Simulation summary

Within DFT-PBEsol, Al4InAs3Sb2 (space group Cm, no. 8) is found to have an energy of mixing from In5As3Sb2 and Al5As3Sb2 in the Cm structure of 8.558 meV/atom and a hole mass (harmonic mean over directions) of 0.165 m_e.